Computed values

When the reaction acetone → C3H5O* + H* (as an enolate) on amorphous HfO2 with 6.7 OH per nm² (1.19 nm² cell, gas at 10 Pa) is calculated with transition-state theory on HSE06-D3(BJ)//r2SCAN+rVV10 (remark: r2SCAN+rVV10 missed its lab check on sticking probabilities; one patch of a glass that a learned potential made; with estimated vibrations), the log10 of the forward rate constant from the adsorbed state (s⁻¹) at 250 °C is 3.4.